DFT results

InCrO2 [R-3m] / r²SCAN+U / mean atomic volume: 12.6 Å³ per atom